crystal  space group  system  theory  remark  result
the reaction CH3CH(CH3)OH* → CH3C(CH3)OH* + H* on Pt(111)  -  -  RPBE//rev-vdW-DF2  further bonds break past the saddle  apparent activation energy relative to the gas-phase reactant 0.67 eV
amorphous In-Ga oxide (In:Ga = 1:2)  -  O atom (bonded to 3 Ga; to 1 In and 3 Ga without the defect; 3.42 Å from the defect) at an O vacancy (charge +2; the missing O was bonded to 3 In and 1 Ga; nearest metals Ga at 2.3 Å, In at 2.3 Å, In at 2.4 Å, In at 2.7 Å and Ga at 2.9 Å)  LAK on r2SCAN geometries  such values missed their lab check; a learned potential made the glass  nuclear quadrupole coupling constant C_Q of ¹⁷O 3.84 MHz
the aqueous conversion of [Sr(C4H4O6)(OH)(H2O)5]⁻ (distorted pentagonal bipyramidal, singlet, ligand bound by 1 carboxyl O, protonated at alcohol O ×2) to [Sr(C4H4O6)(OH)(H2O)4]⁻ (capped octahedral, singlet, ligand bound by 2 carboxyl O, protonated at alcohol O ×2)  -  balanced by liquid water; ligand, in any protonation state: L-tartrate  r2SCAN-D4/SMD//B3LYP-D4 with no outer waters  not checked against measurements  standard-state Gibbs free energy change (25 °C) 7.2 kJ mol⁻¹
polar orthorhombic (Pca21) Hf0.5Zr0.5O2 with Al on 6.25% of the cation sites and H on 3.12% of the anion sites  -  stress-free, single Hf15Zr15Al2O62H2 special quasirandom structure, lowest-barrier path found without constraints for polarization reversal in 32 formula units  DFT-LDA  not checked against measurements  ferroelectric switching barrier 39.0 meV per formula unit
Ti/C co-substituted zinc-blende AlN with cation-site Ti and anion-site C fractions of 8.33% and 8.33% respectively  -  no applied stress, one SQS realization with cell contents Al44Ti4C4N44  DFT-LDA  not checked against measurements  a lattice parameter 4.373 Å
hexagonal La2O3  No. 164  zinc on the lanthanum site (ZnLa), charge +1, spin 1, about Cs symmetry, nucleus: La with 7 O at 2.35 to 2.81 Å, 2.76 Å from the atom with the most spin, mean of 2 alike  r2SCAN on HSE06 geometries  a lower, rearranged state exists; the isotropic part lacks core polarization  ¹³⁹La isotropic hyperfine coupling constant -8.10 MHz; anisotropic ¹³⁹La hyperfine coupling constant b (A∥ = a + 2b) -0.66 MHz
breakdown of Zn(C2H5)2* into Zn(C2H5)* and C2H5* on an Mo(110) surface carrying a preadsorbed Br layer of 5.3 atoms per nm²  -  slab area 1.12 × 10⁻¹⁴ cm² per cell  rev-vdW-DF2  this method missed its lab check on clean surfaces' barriers; the layer rearranges into a higher form than its reference, and a lower one may exist  intrinsic activation energy of the surface step, from the adsorbed reactant 0.09 eV; apparent activation energy relative to the gas-phase reactant -1.07 eV; TS energy shift, covered minus clean surface, gas-referenced 0.58 eV
ZnO (P63mc) with Bi on 2.78% of the Zn sites (1.2×10²¹ cm⁻³)  -  periodic array of neutral dopants, at the undoped r2SCAN lattice, no spin-orbit coupling  LAK on r2SCAN geometries  not checked against measurements  E(lowest split CBM level, doped) − E_CBM(undoped) -1.757 eV; spectral weight of the lowest CBM-derived level 20 %; ΔE_C on doping, 2nd-lowest sublevel of the split edge 0.348 eV; spectral weight of the second-lowest CBM-derived level 76 %
amorphous In-Ga-Zn oxide (In:Ga:Zn = 2:1:3)  -  Zn atom (bonded to 4 O at 1.94 to 2.09 Å), defect-free, quenched sample 6  r²SCAN  such values missed their lab check; a learned potential made the glass  ⁶⁷Zn quadrupole coupling constant (C_Q) -12.5 MHz; quadrupolar asymmetry 0.47
m-ZrO2  -  cadmium on the zirconium site (CdZr), total magnetic moment 0 μB for q = 0 and 1 μB for q = -1  HSE  one charge is never the lowest (negative U)  E(0/-1) - E_VBM 1.72 eV; E_CBM - E(0/-1) 3.57 eV
reaction Si3H8* → SiH3SiH2SiH2* + H* on Si-terminated PtSi(011) (axes b < a < c) precovered with 3.8 CH3 per nm²  -  slab area 1.58 × 10⁻¹⁴ cm² per cell  RPBE//rev-vdW-DF2  not checked against measurements  ΔE_rxn (species adsorbed separately) -1.23 eV
reaction Ta(Cp)* → Ta(cyclo[CCHCHCHCH])* + H* on Si-terminated TaSi2(10-12) precovered with 11.8 Si per nm²  -  slab area 1.53 × 10⁻¹⁴ cm² per cell  harmonic transition-state theory on rev-vdW-DF2  this method missed its lab check on clean surfaces' barriers  log10 k_fwd (s⁻¹) at 200 °C -7.8; log10 k_fwd (s⁻¹) at 300 °C -4.1; log10 k_fwd (s⁻¹) at 400 °C -1.5; log10 of the reverse reaction rate per site in s⁻¹ at unit coverages and 300 °C -1.9
Ge(100)-(2×1) with coadsorbed SH and H (one pair per dimer, all SH along one edge of the dimer row)  -  band of the S-H stretch of SH bonded to Ge (one mode per cell), computational cell 1.3 nm² in area  rev-vdW-DF2  not checked against measurements  out-of-plane IR intensity per cell 0.0 km/mol
second saddle point on the path by which F⁻ cleaves the Ge–O bond of the GeO2 model compound Ge(OH)3-OGe(OH)3 in water  -  6 further explicit waters, etchant at 1 mol/L, associative path; at this point: Ge-O breaks  ωB97M-V/SMD//B3LYP-D4  -  Wiberg index of the scissile Ge–O bond to the leaving group 0.10; partial charge on the central Ge from IAO population analysis 1.80 e; IAO atomic charge on the departing O atom -0.97 e
amorphous-phase Ta60N15O25  -  liquid-quenched  r2SCAN on PBEsol geometries  a learned potential made the glass  electronic DOS N(ε_F) per atom 0.40 states/(eV atom)
amorphous mixed oxide of indium, gallium and zinc in the atomic proportions 1:2:1  -  H on metal at an O vacancy holding two H (charge 0)  r²SCAN  such values missed their lab check, which had only other elements; a learned potential made the glass; some sites include a lasting rearrangement of the glass  size of the quadrupole coupling C_Q of ²H, mean over the 3 sites where it's bonded to 1 In and 1 Zn 0.069 MHz
monoclinic HfO2  P21/c  Al on Hf's site next to Ti on Hf's site, charge 0, spin 1/2, about C1 symmetry  r2SCAN on HSE06 geometries  a lower, rearranged state exists  spin population summed over all Al atoms -0.01 electrons; spin population summed over all Hf atoms -0.02 electrons; spin population summed over all O atoms 1.05 electrons; spin population summed over all Ti atoms -0.02 electrons
the gas-phase ion-pair formation e⁻ + MgCp(iPr) → MgCp⁻ + iPr⁺ + e⁻  -  -  PBE0-D3(BJ)//ωB97X-D3(BJ)  not checked against measurements  thermodynamic energy threshold E_thr at 0 K 8.50 eV
hydroxylated wurtzite-phase ZnO(0001) surface, with 5.6 bridging OH per nm²  -  reaction O-H* + InCl3 → O-InCl2* + HCl (first ligand exchange), simulation box cross-sectional area: 1.08 nm2  HSE06-D3(BJ)//r2SCAN+rVV10  not checked against measurements; the polar slab has an unscreened field  overall reaction energy ΔE (isolated reactants → isolated products) -1.10 eV; ΔE (separated reactants → adsorbed products, before desorption) -1.58 eV; ΔE_des (gaseous product) 0.48 eV
tetragonal SrTiO3  I4/mcm  Rh on Ti's site, charge +1, spin 1, about C1 symmetry, nucleus: Sr with 12 O at 2.66 to 2.86 Å, 3.38 Å from the atom with the most spin  HSE  some of the distortion may be the host's own; the isotropic part lacks core polarization  a_iso(⁸⁷Sr) -0.81 MHz; axial hyperfine constant b(⁸⁷Sr) (with A∥ = a + 2b) -0.25 MHz
Pd2Si  P-62m  cleavage on the (10-10) plane, Fe2P-type structure, cut between atomic planes 1.49 Å apart, with Pd and Si outermost on one side and Pd on the other  PBEsol on rescaled r2SCAN geometries  not checked against measurements  unrelaxed work of separation (both surfaces combined) 4.07 J/m2; critical stress σ_c for rigid cleavage, estimated at the r²SCAN peak-stress opening 27.1 GPa
O-covered Pd(111) at a coverage of 3.8 O atoms/nm², starting from the clean surface  -  removal of one surface atom as PdO(g), periodic surface cell, 0.79 nm² in area  r2SCAN+rVV10  not checked against measurements; an upper bound; its electronic state is in doubt; r2SCAN+rVV10's magnetism here may be an artefact  removal energy of the most easily removed site found, with surface species providing any ligands 6.25 eV
the aqueous oxidation of the Ge-H bond of Ge(GeH3)2F-H (a cluster model of germanium) by H2O2  -  3 further explicit waters, etchant at 1 mol/L, an alternative to the lowest path found, one-step oxidation  r2SCAN-D4/SMD//B3LYP-D4  this method missed its lab check; ωB97M-V's barriers for Ge and SiGe are far above those from measured etch rates  free energy of activation ΔG_act (25 °C, max. rise from reactants or any prior minimum) 111.4 kJ mol⁻¹
amorphous Al2O3 on amorphous In3GaZn2O8  -  Al atom (bonded to 4 O at 1.73 to 1.85 Å; 2.1 Å from the defect's centre; 5.1 Å into the amorphous Al2O3 from the interface) at an O vacancy (charge +2; 5.2 Å into the amorphous Al2O3 from the interface) in a stack  PBEsol ΔSCF on HSE06 geometries  atoms' shifts narrowly missed their lab check; one small model of the interface; includes a wider rearrangement of the stack; the frozen core made Al's shifts 12% off in test molecules  final-state contribution to the Al 2p core-level shift relative to the same atom without the defect 0.05 eV
antipolar orthorhombic (Pbca) Hf0.5Zr0.5O2 with Zn on 3.12% of the cation sites and W on 3.12% of the cation sites  -  stress-free, one quasi-random Hf15Zr15ZnWO64 cell  r²SCAN  not checked against measurements  total energy difference with respect to the polar Pca2_1 polymorph -11.2 meV per formula unit
Si-I  -  copper–germanium complex (Cu_i–Ge_Si), total magnetic moment 0 μB for q = +1 and 1 μB for q = 0  DD-r2SCAN  -  E(+1/0) - E_VBM 0.97 eV; E_CBM - E(+1/0) 0.18 eV
the reaction Co(CO)4* → Co(CO)3* + CO* on Co/Si-terminated CoSi(100) precovered with 3.4 CO per nm²  -  1.17 nm² cell  RPBE//rev-vdW-DF2  only an estimate, as no saddle converged; the clean surface's value is doubtful; the top lies below the separated reactants or products  TS energy shift, covered minus clean surface, gas-referenced 0.47 eV
the second intermediate in the aqueous cleavage of the Ge-O bond of GeF3-OSi(OH)3 (a cluster model of a silicate of Ge) by HF  -  3 further explicit waters, etchant at 1 mol/L, associative path; at this point: adduct  B3LYP-D4/C-PCM  -  Ge–O_LG distance (LG: leaving group) 1.832 Å
bare, distorted (100) surface of cubic TaN  -  surface Ta atom (bonded to 5 N, and to C of the adsorbate; 0.5 Å below the adsorbate-free surface's top heavy atom) beside reacted CH3F (split into CH3 (on Ta) and F (on Ta)), surface coverage 0.65 nm⁻²  r2SCAN ΔSCF on r2SCAN+rVV10 geometries  its lab check passed, but had no case like this; the thin slab distorts; the surface is metastable, as it has a lower form; the slab is probably too thin, so it may be 0.4 eV off; its calibration, in a metal, may not carry over; other products may be lower  BE(Ta 4f7/2) relative to the Fermi edge with single-line experimental calibration 23.80 eV
polar orthorhombic (Pca21) HfO2 with Sc on 12.5% of the cation sites and compensating vacancies on 3.12% of the O sites  -  (111) film at 0% biaxial strain, one quasi-random Hf28Sc4O62 cell, uniform polarization reversal with the polar and spacer layers swapping roles  r2SCAN+rVV10  not checked against measurements  energy difference between the reversed and initial states at fixed dopant positions 27.5 meV per formula unit; ½ΔP on switching, c-axis component 44.8 μC cm⁻²; out-of-plane spontaneous polarization 26.1 μC cm⁻²
anatase TiO2  I41/amd  Zn on Ti's site, net spin 1 μB at charge -1 and 0 μB at charge -2  HISS  one charge is never the lowest (negative U)  mass-weighted lattice relaxation ΔQ between the -1 and -2 charge states 2.76 amu^½ Å; largest shift in atomic position between the relaxed -1 and -2 charge states 0.24 Å
clean Al(110) surface after addition of 6.7 Br/nm²  -  recoil ejection of Al from the surface, kick along the outward normal to the Al atom, which has 7 Al-Al and 2 Al-Br bonds to the surface and lies 2.24 Å below the highest atom, 0.90 nm² cell at 0 K, one trajectory after a recoil of 9.541 eV, the departing fragment being the kicked atoms with any ligands that hung on them, less any that have broken away  r2SCAN molecular dynamics  -  peak restoring force F_max on the ejecting fragment 8.50 eV/Å; rise of the departing fragment at the greatest force 1.24 Å